Calculations on A15 Nb₃Pt with r²SCAN yield a formation energy of -0.5 eV per atom.